Simulation summary

Crystal & Symmetry & Case & Theory & Result \\
\hline
ZnFeZr$_{6}$ & C2/m & neutral vacancy on the Zn sublattice, supercell size: 32 atoms & PBEsol+DMFT & largest lasting magnetic moment of any d shell in the paramagnetic regime 0.690 μ_B; max. d-shell μ$_{inst}$ 1.857 μ_B \\
AlCo$_{6}$Ta & P4/mmm & - & PBEsol+DMFT & largest lasting magnetic moment of any d shell in the paramagnetic regime 0.743 μ_B; max. d-shell μ$_{inst}$ 1.551 μ_B; effective mass enhancement 1.843 \\
RhSr$_{2}$H$_{5}$ & I4mm & - & PBEsol+DMFT & largest lasting magnetic moment of any d shell in the paramagnetic regime 0.033 μ_B; max. d-shell μ$_{inst}$ 1.015 μ_B \\
Cr5Rh & P4/mmm & (110) surface, 8.0 Å film & PBEsol+DMFT & largest lasting magnetic moment of any d shell in the paramagnetic regime 2.169 μ_B; max. d-shell μ$_{inst}$ 2.936 μ_B; effective mass enhancement 2.250 \\
stannite MnCu$_{2}$GeSe$_{4}$ & - & - & PBEsol+DMFT & largest lasting magnetic moment of any d shell in the paramagnetic regime 4.376 μ_B; max. d-shell μ$_{inst}$ 4.430 μ_B \\
Sc$_{5}$Si$_{2}$Sb & Fmmm & Ti-on-Sc substitution (9-fold site), site fraction 1/20 & PBEsol+DMFT & largest lasting magnetic moment of any d shell in the paramagnetic regime 0.746 μ_B; max. d-shell μ$_{inst}$ 1.785 μ_B \\
Pt$_{5}$CrAs & P4/mmm & Al-on-Pt substitution (12-fold site), site fraction 1/20 & PBEsol+DMFT & largest lasting magnetic moment of any d shell in the paramagnetic regime 3.702 μ_B; max. d-shell μ$_{inst}$ 3.900 μ_B \\
Al$_{3}$Ti$_{4}$ & - & thin (0001)-oriented layer, thickness t ≈ 11 Å & PBEsol+DMFT & largest lasting magnetic moment of any d shell in the paramagnetic regime 0.447 μ_B; max. d-shell μ$_{inst}$ 1.732 μ_B; effective mass enhancement 1.285 \\